{"formula": "Mg-Ni-Sn compound MgNiSn2", "sg": "Cmmm, orthorhombic", "case": "nickel-site iron, substitution level 1/9", "xc": "DFT-r2SCAN", "substitution energy [eV]": 1.01}
{"formula": "strontium manganese rhodium germanide SrMnRhGe2", "sg": "I-4m2, tetragonal", "case": "(100) surface plane, film thickness 8.2 Å", "xc": "DFT-r2SCAN", "density of states within about 0.2 eV of the Fermi level [states/eV per atom]": 0.469, "spin polarisation near the Fermi level [%]": 7.11, "largest spin moment on one atom [μB]": 3.685}
{"formula": "barium manganese platinum oxide BaMnPtO6", "sg": "P312, trigonal", "case": "(11-20) surface plane, film thickness 5.1 Å", "xc": "r²SCAN+rVV10", "electron affinity [eV]": 5.81}
{"formula": "willemite-II Si3N4", "sg": "I-43d", "case": "C substituting for N, 1 in 16", "xc": "DFT-HSE06", "calculated gap between filled and empty levels [eV]": 2.646, "net spin moment of the cell [μB]": 1, "largest spin moment on one atom [μB]": 0.414}
{"formula": "Mg2Co3CuO8", "sg": "R3m", "xc": "DFT-r2SCAN", "lattice constant a [Å]": 5.703, "lattice constant c [Å]": 14.29}
{"formula": "LaAg8Te6", "sg": "R-3", "case": "Au substituting for Ag (7-fold site), 1 in 16", "xc": "mBEEF", "density of states within about 0.4 eV of the Fermi level [states/eV per atom]": 0.396}
{"formula": "ordered In0.5Al0.5Se (010)", "sg": "P-1, triclinic", "case": "film thickness 15.1 Å", "xc": "HISS", "calculated smallest direct gap [eV]": 2.008}
{"formula": "Sc6GeTe5 (010)", "sg": "C2/m, monoclinic", "case": "film thickness 6.1 Å", "xc": "DFT-HSE06", "work function [eV]": 3.18}
{"formula": "Ag-Au-In compound Ag2AuIn", "sg": "P3m1, trigonal", "case": "(11-20) surface plane, film thickness 7.5 Å", "xc": "WC", "remark": "doubtful: it includes the strain energy of another functional's geometry", "surface energy [J/m2]": 0.92}
{"formula": "L12 CoPt3", "case": "platinum-site germanium, substitution level 1/24", "xc": "PBEsol+DMFT", "largest lasting moment of a d shell in the paramagnet [μB]": 1.645, "largest instantaneous moment of a d shell [μB]": 1.923}
{"formula": "potassium sodium actinium iodide KNa2AcI6", "sg": "R3, rhombohedral", "case": "neutral sodium-site vacancy (site 2 of 2), 30 atoms per supercell", "xc": "DFT-PBEsol", "net spin moment of the cell [μB]": 1, "largest spin moment on one atom [μB]": 0.128}
{"formula": "ordered Hg0.4Zn0.6Se", "sg": "Cm, monoclinic", "case": "zinc-site gallium (site 1 of 3), substitution level 1/9", "xc": "DFT-r2SCAN", "remark": "doubtful", "substitution energy [eV]": 1.08}
{"formula": "calcium gold antimonide Ca6AuSb2", "case": "(10-10) surface slab, about 14 Å thick, orientation given in the ordered crystal's axes, with lanthanum in place of the outermost calcium", "xc": "v2-sregTM", "work function [eV]": 2.82}
{"formula": "GaAl3As3Sb", "sg": "Amm2, orthorhombic", "case": "aluminum-site beryllium (next to 2 As and 2 Sb), substitution level 1/12", "xc": "DFT-PBEsol", "calculated gap between filled and empty levels [eV]": 0.000}
{"formula": "niobium molybdenum platinum silicide NbMo2Pt2Si6", "sg": "Cm, monoclinic", "xc": "r²SCAN+SOC", "density of states within about 0.4 eV of the Fermi level [states/eV per atom]": 0.461}
{"formula": "calcium zinc oxide CaZnO2", "sg": "Pnma, orthorhombic", "case": "(001) surface plane, film thickness 16.0 Å", "xc": "DFT (LDA)", "ionization energy [eV]": 6.35}
{"formula": "Hf-Fe-Al compound HfFe2Al", "sg": "P4/mmm, tetragonal", "case": "neutral hafnium-site vacancy, 32-atom supercell, referenced to the pure elements", "xc": "SevenNet-0 (machine-learned potential)", "defect formation energy [eV]": 3.34}
{"formula": "ordered Hf0.25Zr0.75S2", "sg": "R-3m, rhombohedral", "case": "freestanding sheet, 1 ML", "xc": "rev-vdW-DF2", "energy of formation [eV/atom]": -1.64}
{"formula": "VTeSe4", "sg": "C2/m", "case": "Po substituting for Te, 1 in 6", "xc": "rVV10", "density of states within about 0.4 eV of the Fermi level [states/eV per atom]": 0.509, "spin polarisation near the Fermi level [%]": 68.28, "net spin moment of the cell [μB]": 6.403, "largest spin moment on one atom [μB]": 1.343}
{"formula": "Co-Pd-Al compound CoPd4Al5", "sg": "P4/mmm, tetragonal", "xc": "DFT-r2SCAN", "elastic constant C13 [GPa]": 144.3, "elastic constant C33 [GPa]": 225.2, "elastic constant C44 [GPa]": 98.42, "largest spin moment on one atom [μB]": 1.001, "Poisson's ratio (Hill average)": 0.319, "longitudinal speed of sound in a polycrystal [km/s]": 5.944}
{"formula": "Pt-Ni-Sn compound Pt4Ni3Sn", "sg": "I4/mmm, tetragonal", "case": "(100) surface plane, film thickness 9.7 Å", "xc": "AM05", "work function [eV]": 4.91}
{"formula": "hafnium boride Hf2B3", "sg": "Cmcm, orthorhombic", "xc": "DFT-HSE06", "density of states within about 0.4 eV of the Fermi level [states/eV per atom]": 0.204}
{"formula": "Ga-Al compound Ga8Al3", "sg": "C2/m, monoclinic", "case": "(100) surface plane, film thickness 12.8 Å", "xc": "PBEsol+SOC", "remark": "doubtful", "density of states within about 0.2 eV of the Fermi level [states/eV per atom]": 0.356}
{"formula": "Co-Sn compound CoSn4", "sg": "Ccce, orthorhombic", "case": "(010) surface plane, film thickness 17.2 Å", "xc": "DFT-PBEsol", "remark": "doubtful", "density of states within about 0.2 eV of the Fermi level [states/eV per atom]": 0.395}